Simulation summary

* trigonal Al<sub>3</sub>AsN<sub>2</sub> (P3m1), (11-20) face, 4.9 Å thick: PET-OMAD-S (machine-learned potential) surface energy 0.88 J/m²
* orthorhombic B<sub>2</sub>CoFe (Pmn2<sub>1</sub>), (100) face, 9.0 Å thick: PET-OMat-S (machine-learned potential) surface energy 2.98 J/m²